Simulation summary

vacuum-separated HfO2 (-111) slab containing 6 cation layers and constructed from the monoclinic structure (space group P21/c), with 2 H2O taken up on each face, doped with 2 N for O and 1 O vacancy per 44 Å² cell, dopants in the second cation layer by PBEsol on r²SCAN+rVV10 geometries (remark: the same calculation in r2SCAN+rVV10 missed its lab check) → dopant segregation energy ΔE_seg from the middle of the film (negative when favoured) -0.049 eV per N
a single Al adatom on Ir(111) under 1.5% of biaxial tension by r²SCAN+rVV10 (remark: the program warned about an electronic state) → distance to the closest Ir atom at the energetically most favorable site 2.43 Å, height h at the preferred adsorption site, above the top atom of the clean surface 1.77 Å, Bader charge q in the most favorable site 1.50 e, absolute Hirshfeld spin moment of the adatom at its most stable site 0.00 Bohr magnetons
fully H-covered Ge(111) surface (one terminal H per first-layer Ge), gain peak (mostly the symmetric C-H stretch of CH3 bonded to Si) in the infrared difference spectrum (after less before, reacting groups only, field normal to the surface, 20 cm-1 line width) of the step Ge-H* + SiMe3(NMe2) → Ge-SiMe3* + HNMe2, 1.2 nm² surface cell by r²SCAN+rVV10 (remark: not checked against measurements; the product may have lower forms) → integrated absorption intensity A gained per cell, as for one IR line of equal height 9.4 km/mol
Ta substituting for one Si atom at a depth of 0.4 Å in Si-terminated ZrSi2(021), unit-cell axes c < a < b, Ta not retained on the lattice site by r²SCAN+rVV10 on rescaled rev-vdW-DF2 geometries (remark: the same calculation in rev-vdW-DF2 missed its lab check on pure metals; metastable, as a structure with a displaced host atom lies lower) → energy to replace one silicon atom with tantalum using the elemental solids as reservoirs 2.93 eV, segregation energy relative to the equivalent site 5.3 Å below the surface (negative if this site is favored) 0.05 eV
α-aluminum oxide in R-3c, no. 167, Zr-Ca pair (Zr_Al–Ca_Al), charge +2, spin 1, about C1 symmetry, nucleus: Zr with 6 O at 2.00 to 2.10 Å, part of the defect, 5.35 Å from the atom with the most spin by PBEsol on HSE06 geometries (remark: the isotropic part lacks core polarization) → ⁹¹Zr dipolar hyperfine term T (A∥ = a_iso + 2T) -0.06 MHz
the gas-phase ligand exchange AlH(CH3)2 + SiCl(CH3)3 → AlH(CH3)Cl + Si(CH3)4 by ωB97X-D3(BJ) → 298 K reaction entropy at 1 bar -17.0 J/(mol K), vibrational zero-point term in ΔrH 3.8 kJ/mol
otherwise H-covered Si0.25Ge0.75(001)-2×1, band of the antisymmetric stretch of H bonded to B and Si (mixed with the symmetric stretch of H bonded to B and Si; one mode per cell) at the reacting site after the step B2H6(g) → BH3* + BH3(g) (at the two atoms of one dimer (bare Si and bare Si)), 2.5 nm² cell by rev-vdW-DF2 (remark: the product may have lower forms) → harmonic frequency ω 1265 cm⁻¹
gas-phase reaction RuO(OH)F3 + H2O → RuO(OH)2F2 + HF by ωB97M-V//ωB97X-D3(BJ) → Eckart tunneling correction factor for the highest transition state at 100 °C 1.3, Eckart tunneling correction factor for the highest transition state at 200 °C 1.2, Eckart tunneling correction factor for the highest transition state at 300 °C 1.1, Eckart tunneling correction factor for the highest transition state at 400 °C 1.1
hafnium silicate in I4_1/amd, no. 141, Ti-B pair (Ti_Hf–B_Si), charge 0, spin 1/2, about Cs symmetry, nucleus: O with 1 Si at 1.64 Å, 1 Ti at 2.02 Å and 1 Hf at 2.31 Å, 2.84 Å from the atom with the most spin, mean of 2 alike by DD-PBE0 on HSE06 geometries (remark: a lower, rearranged state exists) → isotropic part of the ¹⁷O hyperfine tensor -3.85 MHz, electron–nuclear dipolar coupling constant T for ¹⁷O (A∥ = A_iso + 2T) -2.93 MHz, ¹⁷O quadrupole coupling constant -3.46 MHz, Voronoi atomic spin population ρ 0.016 electrons
zinc-blende SiGe, O-Ga pair (O_i–Ga_Si), ordered alloy, charge state -1 by r2SCAN (remark: such values missed their lab check; one k-point can split like atoms by about 0.3 eV) → Ge 2p binding energy shift relative to defect-free bulk in the initial-state approximation (single atom 1.1 Å from the defect centre) -0.62 eV, Si 2p binding energy shift relative to defect-free bulk in the initial-state approximation (single atom 2.7 Å from the defect centre) -0.21 eV, Si 2p binding-energy shift from the defect-free crystal in the initial-state approximation (average of 2 atoms 3.1 Å from the defect center) -0.46 eV, Ge 2p binding-energy shift from the defect-free crystal in the initial-state approximation (average of 2 atoms 3.2 Å from the defect center) -0.56 eV, initial-state Ge 2p ΔBE referenced to the defect-free host (1 atom, distance to defect center 3.7 Å, algebraic minimum over 2 nonequivalent sites at that distance) -0.57 eV, initial-state Ge 2p core-level binding energy shift relative to the pristine crystal, averaged over 2 atoms at 3.7 Å from the defect center (higher value of 2 inequivalent site types at that distance) -0.37 eV
amorphous HfO2 film with Ti3AlC(001) top and bottom electrodes, C vacancy (2.0 Å into the electrode from the electrode's outer plane; nearest its centre are Ti at 2.0 Å, Ti at 2.0 Å and Ti at 2.0 Å) in a stack by PBEsol on r²SCAN geometries (remark: atoms' shifts narrowly missed their lab check; one small model of the interface; the stack's own moments are left out) → defect-induced initial-state C 1s binding-energy shift averaged over 2 atoms 4.1 Å from the defect center 0.03 eV, defect-induced O 1s BE shift in the initial-state approximation (one atom, 4.1 Å from the defect center) 0.03 eV
m-zirconium dioxide, Nb-Ge pair (Nb_Zr–Ge_Zr), charge -2, spin 1/2, about C1 symmetry, nucleus: Zr with 7 O at 2.05 to 2.28 Å, 3.42 Å from the atom with the most spin by HSE06 (remark: hardly checked against measurements for such a metal; the isotropic part is numerically unsure by about 3 MHz; the isotropic part lacks core polarization) → isotropic component of the ⁹¹Zr hyperfine tensor -11.1 MHz
clean (100) surface of MgO, C atom (bonded to 3 F and C; C-F 1.32 to 1.37 Å, C-C 1.54 Å) of intact adsorbed hexafluoroacetylacetone (enol), surface coverage 0.71 nm⁻² by r²SCAN ΔSCF on r²SCAN+rVV10 geometries (remark: not checked against measurements; at best metastable, as a reacted form is lower; a bond of the surface opens; less sure, as electrons probably drifted into a level that the hole pulls down) → C 1s XPS chemical shift vs. gas-phase Hhfac (reference C bound to 3 F and C, heavy-neighbor distances 1.32, 1.34, 1.35 and 1.54 Å) -1.92 eV, final-state (screening) part of the C 1s shift (relative to C bonded to 3 F and C in gaseous Hhfac, 1.32, 1.34, 1.35 and 1.54 Å from its heavy neighbours) -1.06 eV
ruthenium in P6_3/mmc, no. 194, vacancy-mediated Sb diffusion, replacing ruthenium, with a ruthenium-site vacancy as its partner by RPBE on r²SCAN geometries (remark: not checked against measurements) → activation energy for migration within the (001) plane 2.32 eV, upper bound on the migration barrier for three-dimensional diffusion 2.34 eV, highest transition-state energy among the impurity hops, referenced to the ground-state impurity–vacancy complex 0.78 eV, impurity–vacancy binding energy (positive if attractive) 0.65 eV
AlN(0001) with OH and H2O coadsorbed on first-layer Al at fractional coverages of 0.75 and 0.25, respectively, etch step *Al + *OH + HCl(g) → *Al-Cl + H2O(g) (HCl turning OH into H2O), cell area 1.00 nm² by HSE06-D3(BJ)//r²SCAN+rVV10 (remark: not checked against measurements; includes a rearrangement after desorption; other bonds change too; the polar slab has an unscreened field; the surface is metastable, as it has a lower form) → desorption energy of the gas-phase product 0.17 eV
thermal ALD of Ni on Ni(111) cycling Ni(dmap)2 (step 1), O2 (step 2) and CH3OH (step 3), doses: 10 Pa for 2 s then 100 Pa for 10 s then 100 Pa for 10 s, with 5 s purges, dmap: 1-dimethylamino-2-propoxide by a mean-field microkinetic model on rev-vdW-DF2 (worse than guessing on published processes) (remark: this model missed its lab check; may miss an oxide, with no Hubbard U; the model has no sink for the precursor's carbon, so any that stays limits growth; saturation is unsure, as dense layers rebuild the surface; self-limited growth) → net per-cycle Ni growth at 200 °C 3.5 atoms/nm²
Sc:Hf0.75Zr0.25O2 in the non-polar Pbcn phase, with Sc on 12.5% of cation sites and compensating V_O on 3.12% of O sites, zero stress, one Hf21Zr7Sc4O62 special quasirandom structure (SQS) by PBEsol (remark: not checked against measurements) → shortest axis of the pseudocubic unit cell 4.950 Å, intermediate pseudocubic lattice parameter 5.200 Å, longest cell edge in the pseudocubic setting 5.642 Å
one Mo atom on unsupported monolayer h-BN with a hole formed by removing one N and its three neighbours, its 6 rim atoms each bonded to one H, saddle-point geometry for through-sheet diffusion by r²SCAN+rVV10 → shortest Mo-H distance 2.08 Å
clean Rh(111) surface after uptake of 16.1 F atoms/nm², 0.75 nm² supercell by r²SCAN+rVV10 (remark: a rebuilt layer, which a real surface needn't reach; r2SCAN+rVV10's magnetism here may be an artefact) → no. of broken back bonds (whole cell) 15
(100) HfF4, top Hf atom (originally bonded to 6 F) carrying 3 acnac (the surface has 3 F fewer; acnac = 4-iminopent-2-en-2-olate), 1.52 nm² supercell by r²SCAN+rVV10 (remark: a state may be metastable) → atoms-in-molecules (AIM) Bader charge of Hf 2.79 e, total Bader charge on the ligands -1.67 e, displacement of the Hf atom away from the surface 0.69 Å, shortest Hf–surface bond length 2.08 Å, number of remaining Hf–surface bonds 3
gaseous Rh(Me-amd)(cod), name: (1,5-cyclooctadiene)(N,N'-dimethylacetamidinato)rhodium by G0W0@ωB97X-D3(BJ)//ωB97X-D3(BJ) (remark: not checked against measurements) → electron binding energy of occupied level 13, numbered downward from the highest with degenerate levels taken together 12.6 eV, electron binding energy of occupied level 14, numbered downward from the highest with degenerate levels taken together 13.2 eV, electron binding energy of occupied level 15, numbered downward from the highest with degenerate levels taken together 13.9 eV, electron binding energy of occupied level 16, numbered downward from the highest with degenerate levels taken together 14.1 eV, electron binding energy of occupied level 17, numbered downward from the highest with degenerate levels taken together 14.5 eV, electron binding energy of occupied level 18, numbered downward from the highest with degenerate levels taken together 15.2 eV
hydrogen interstitial (H_i) in a-InGaZnO4 quenched at a rate of 270 K/ps, 168-atom cell, configuration 8 by DD-PBE0 + transition-state theory with r²SCAN prefactors (remark: a learned potential made the glass; the activation energy is too high, to judge by measurements) → log₁₀ D_eff (cm² s⁻¹) at 100 °C, accounting for trapping in charge state -1, with the Fermi level at the conduction-band minimum -17.9, log₁₀ D_eff (cm² s⁻¹) at 200 °C, accounting for trapping in charge state -1, with the Fermi level at the conduction-band minimum -14.4
nickel disilicide in Fm-3m, no. 225, substitutional Ti impurity at the Si site (Ti_Si), chemical potentials bounded by the elemental phases or spontaneous vacancy formation, competing compounds not considered by r2SCAN (remark: not checked against measurements) → solution energy of Ti under Ni-rich conditions, relative to bulk Ti -0.83 eV, solution energy of Ti under Si-rich conditions, relative to bulk Ti -0.66 eV
Al3Hf in I4/mmm, free-standing 3.05 nm thick (112) film, D022 structure, 13 atomic layers, 300 K, current along [1-10] by PBEsol + non-self-consistent spin-orbit coupling on rescaled r²SCAN geometries (remark: not checked against measurements) → ballistic-limit G/W (chemical potential shift Δμ = -0.2 eV) 12.0 G₀/nm, ballistic-limit G/W (chemical potential shift Δμ = -0.1 eV) 11.4 G₀/nm, ballistic-limit G/W (chemical potential shift Δμ = +0.1 eV) 11.4 G₀/nm, ballistic-limit G/W (chemical potential shift Δμ = +0.2 eV) 10.2 G₀/nm
Ba/W-codoped Hf0.5Zr0.5O2 in the antipolar Pbca phase, 3.12 cation% Ba and 3.12 cation% W, zero stress, one Hf15Zr15BaWO64 special quasirandom structure (SQS) by HSE06 on r²SCAN+rVV10 geometries (remark: not checked against measurements) → relative energy with respect to the ferroelectric Pca2_1 phase -10.3 meV per formula unit
clean AlAs(001) c(4×4)β, reaction PH3(g) → PH2* + H* (dissociative adsorption) at the two atoms of one dimer (bare As and bare As), the block's centre dimer, cell area 1.28 nm² by r²SCAN+rVV10 (remark: not checked against measurements) → E_ads before reaction (negative = bound) -0.26 eV
amorphous Al2O3 on amorphous InGaZnO4, added Cl atom (bonded to 1 Zn at 2.36 Å and 1 Al at 2.49 Å with an angle of 141°; 0.5 Å into the amorphous InGaZnO4 from the interface) at an O vacancy with added 2 Cl (charge +2; 1.2 Å into the amorphous InGaZnO4 from the interface) in a stack by HSE06 ΔSCF (remark: atoms' shifts narrowly missed their lab check; one small model of the interface; includes a wider rearrangement of the stack) → Cl 2p3/2 BE vs. amorphous InGaZnO4 VBM (calibrated to one measured line) 196.46 eV
gas-phase ion-pair formation e⁻ + Co(CO)2(NO)(NCMe) → Co(CO)2(NCMe)⁺ (rearranged) + NO⁻ + e⁻, NCMe: acetonitrile by ωB97M-V//ωB97X-D3(BJ) (remark: not checked against measurements; spin-contaminated) → thermochemical onset at 0 K 7.02 eV
amorphous 2:1:2 indium-gallium-zinc oxide, Ga atom (bonded to 5 O at 1.86 to 2.07 Å), quenched structure 5, no defects by HSE06 on r²SCAN geometries (remark: such values missed their lab check; a learned potential made the glass) → gallium-71 quadrupolar coupling C_Q -10.1 MHz
transformation of SiF2(OH)(CH3) plus H3PO4 into CH4 plus SiF2(OH)(OP(O)(OH)2) under aqueous conditions, pure water as a continuum only, non-dissociated solutes at 1 mol/L by DLPNO-CCSD(T)/CBS//B3LYP-D4 plus ωB97M-V/SMD solvation (remark: checked against only a few measurements) → reaction Gibbs energy ΔrG at 25 °C -71.4 kJ/mol
amorphous indium zinc oxide with an atomic In:Zn ratio of 1:5, O atom (bonded to 2 In and 2 Zn; to 2 In and 1 Zn without the defect; 2.39 Å from the defect) at interstitial H (charge -1; as H on metal; nearest metals Zn at 1.7 Å, In at 1.9 Å, In at 2.8 Å, Zn at 2.8 Å and Zn at 2.9 Å) by r2SCAN (remark: such values missed their lab check; a learned potential made the glass; usually not the lowest form at this charge) → ¹⁷O C_Q -4.60 MHz, η (EFG) 0.82
amorphous 2:3:1 indium-gallium-zinc oxide, O atom (neighbours Ga at 1.84 Å (which has 4 O), Ga at 1.97 Å (4 O), In at 2.20 Å (5 O), In at 2.29 Å (6 O)), quenched structure 6, no defects, broadening of 1 eV, energy axis shifted so the ZnO peak matches experiment by r²SCAN with a full core hole (remark: not checked against measurements; a learned potential made the glass) → cross section at the 1st of 3 maxima in the O K-edge NEXAFS spectrum 1.27 Mb, O K-edge XAS peak cross-section (peak 2 of 3) 1.18 Mb, O K-edge NEXAFS cross section at the 3rd of 3 maxima 0.41 Mb